Calculated properties

Task: estimate the r²SCAN result for a Ga vacancy with added 2 H near the interface of Al2SiO5 on GaN(0001) (3.5 Å into the GaN from interface 1, the Ga face, (0001), of GaN against Al2SiO5) (remark: one site in one model; the defect moves or rebonds away from this site; includes a wider rearrangement of the stack; not checked against measurements).
Answer: passivation reaction energy relative to H2 molecules, with the Fermi level at GaN midgap (negative if exothermic) -4.52 eV

Task: estimate the RPBE + harmonic transition-state theory on rescaled rev-vdW-DF2 geometries and vibrations result for near-surface diffusion of B away from the bulk in Si/Ti-terminated Ti5Si3(0001) (2.1 B atoms/nm², from its most stable site 2.15 to 4.3 Å deep to that up to 2.15 Å deep) (remark: not checked against measurements).
Answer: log₁₀ rate constant (s⁻¹) at 200 °C -19.7, log₁₀ rate constant (s⁻¹) at 300 °C -14.0 and log₁₀ rate constant (s⁻¹) at 400 °C -9.9

Q: What does HISS give for an O vacancy with Mg in place of Hf beside it near the interface of monoclinic HfO2(001) on amorphous SiO2 (0.7 Å into the monoclinic HfO2 from interface 1) (remark: one site in one model; one charge is only metastable; the same calculation in HSE06 missed its lab check)?
A: The trap level E_t(-1/-2) above E_V of monoclinic HfO2 is 6.80 eV.

Task: estimate the HSE06 on r2SCAN geometries result for an O atom (bonded to 4 In; 3.89 Å from the defect) at an O vacancy (charge +2; the missing O was bonded to 3 In; nearest metals In at 2.3 Å, In at 2.4 Å, In at 2.8 Å, In at 3.6 Å and In at 3.6 Å) in amorphous indium gallium zinc oxide with an atomic ratio of In:Ga:Zn = 4:1:1 (remark: such values missed their lab check; a learned potential made the glass; includes a lasting rearrangement of the glass).
Answer: nuclear quadrupole coupling constant C_Q of ¹⁷O 4.53 MHz

Task: estimate the harmonic transition-state theory on RPBE//rev-vdW-DF2 result for the reaction CHCCHC* → CHCCH* + C* on Rh(100).
Answer: log10(k_f/s⁻¹) at 200 °C 4.0, log10(k_f/s⁻¹) at 300 °C 5.6, log10(k_f/s⁻¹) at 400 °C 6.8 and base-10 logarithm of the per-site reverse rate constant in s⁻¹ at 300 °C and unit coverages 2.3

Task: estimate the r2SCAN+rVV10//rev-vdW-DF2 result for SiH2Cl on the Si-terminated tetragonal MoSi2(112) surface at an initial Br coverage of 6.5 atoms/nm² (1.24 nm² cell) (remark: the same calculation in rev-vdW-DF2 missed its lab check on clean surfaces; the surface itself rearranges; the layer rearranges into a higher form than its reference, and a lower one may exist; the layer has a lower arrangement that the search missed).
Answer: formation energy w.r.t. SiH4(g) + HCl(g) + H2(g) -0.93 eV

Task: estimate the r2SCAN+rVV10 result for the band of the antisymmetric N-H stretch of NH2 bonded to Si (the higher in wavenumber of 2 such; one mode per cell) at the reacting site before the step N-H* + SiMe3(NMe2) → N-SiMe3* + HNMe2 on a-Si3N4 surface (4.3 NH2 nm⁻², 4.3 NH nm⁻²) (1.2 nm² cell) (remark: such values missed their lab check in r2SCAN+rVV10; one small patch, and a learned potential made the glass).
Answer: ν̃_harm 3603 cm^-1, anharmonic frequency (Morse estimate) 3444 cm^-1 and harmonic band position after H → D exchange 2656 cm^-1

Task: estimate the RPBE//r2SCAN+rVV10 result for the etch step *WOCl2 + *Cl → WOCl3(g) (the W is an adatom, and takes Cl from the terrace) on W(110) with 5.3×10¹⁴ Cl/cm² on its terrace (1.13 nm² cell) (remark: not checked against measurements; a higher saddle may lie on the way; the open-shell product is less sure; the saddle may be that of another motion).
Answer: E_a,overall (largest rise from any state to a later one, incl. desorption) 2.59 eV

Q: What does optB88-vdW//rev-vdW-DF2 give for Hf(CpH)(NH2)Cl2 adsorbed on Hf/N-terminated HfN(100) (remark: the same calculation in rev-vdW-DF2 missed its lab check)?
A: The reaction energy of formation from solid hafnium and the gases CH4, HCl, NH3 and H2 is -2.63 eV.

Task: estimate the RPBE//rev-vdW-DF2 result for the reaction Al(hfac)Cl* → Al(hfac)* + Cl* on Al/Cu-terminated η2-CuAl(001) (axes b < c < a) (hfac: hexafluoroacetylacetonate) (remark: this method puts whole depositions too far uphill).
Answer: reaction energy for separately adsorbed reactants and products 0.52 eV

Task: estimate the DD-r2SCAN result for the F–Ti complex (FC–TiSi) in 4H-SiC (in its lowest form at each charge) (remark: not checked against measurements).
Answer: lowest principal value of the force dipole tensor at defect charge q = 0 (positive when it dilates the crystal) 2.1 eV, intermediate eigenvalue of the elastic dipole tensor in charge state 0 (positive for lattice expansion) 4.6 eV and largest principal value of the elastic dipole tensor in charge state 0 (positive for lattice expansion) 35.5 eV

Task: estimate the r2SCAN with semicore states result for a Ga atom (bonded to 5 O at 1.89 to 1.97 Å) in gallium zinc oxide (amorphous, 5 Ga per 1 Zn) (defect-free, quenched sample 3) (remark: such values missed their lab check; a learned potential made the glass).
Answer: C_Q(⁷¹Ga) 19.0 MHz

Q: What does r2SCAN-D4//ωB97X-D3(BJ) give for the product complex of the gas-phase reaction CoCp2 + SiCl(OSiH3)3 → CoCpCl + Si(OSiH3)3(cyclo[CHCHCHCHCH]) (doublet; second reactant: a molecular model of a chloride; surface modeled: silica) (remark: not checked against measurements)?
A: The relative enthalpy at 298 K (vs. separated reactants) is 49.9 kJ mol⁻¹.

Q: What does transition-state theory on PBEsol give for an isolated Sb atom adsorbed at the B-type ledge of Hf(0001) (triangular microfacet geometry) (remark: the same calculation in r2SCAN+rVV10 missed its lab check on barriers; the prefactor is assumed, and may be tenfold off; only a scale, as the barrier is under 3 kT)?
A: The interlayer mass-transport rate per path, exchange mechanism, downward, at 100 °C is 1.1e+11 s⁻¹, the interlayer mass-transport rate per path, exchange mechanism, downward, at 250 °C is 2.4e+11 s⁻¹ and the interlayer mass-transport rate per path, exchange mechanism, downward, at 400 °C is 3.7e+11 s⁻¹.

Q: What does r2SCAN+rVV10 give for an antiparallel-oriented AlSe-on-HfSe2 heterobilayer (GaSe-type AlSe), AbC-BaaB (sites lettered from the bottom, anions in capitals, strained to a common lattice) (remark: not checked against measurements)?
A: The zone-center VBM energy with the top-side vacuum level set to zero is -5.883 eV, the proportion of the valence-band-edge state localised in layer 1 from the bottom is 100 %, the proportion of the valence-band-edge state localised in layer 2 from the bottom is 0.00 %, the CB edge position (M point) vs. top vacuum level is -4.972 eV, the CBM weight on layer 1 from the bottom is 100 % and the CBM weight on layer 2 from the bottom is 0.00 %.

Task: estimate the HSE result for the Be–Sn complex (BeC–SnC) in cubic diamond (C) (in its lowest form at each charge).
Answer: (+1/0) charge transition level above the VBM at -1.5% hydrostatic volume change 0.467 eV, (+1/0) charge transition level above the VBM at +1.5% hydrostatic volume change 0.430 eV, thermodynamic transition level +1/0 above the valence band edge for -2% biaxial strain on (001), in the most stable defect orientation 0.418 eV, thermodynamic transition level +1/0 above the valence band edge for +2% biaxial strain on (001), in the most stable defect orientation 0.206 eV, thermodynamic transition level (+1/0) relative to the valence band maximum, uniaxial stress along [110] giving -1% strain, energetically preferred orientation 0.413 eV and thermodynamic transition level (+1/0) relative to the valence band maximum, uniaxial stress along [110] giving +1% strain, energetically preferred orientation 0.411 eV